Computed values

crystal  system  theory  remark  ¹⁹⁷Au isotropic hyperfine coupling constant [MHz]  gold-197 anisotropic hf parameter b (A∥ = a + 2b) [MHz]
c-elemental silicon  Au_Si-S_Si complex, charge +1, spin 1, about C3v symmetry, nucleus: Au with 3 Si at 2.40 Å and 1 S at 2.71 Å, part of the defect and with the most spin  DD-PBE0 on HSE06 geometries  transition-metal guests' couplings missed their lab check; the ground state is unsure; the orbital term is left out, and may be large  -39.2  -10.2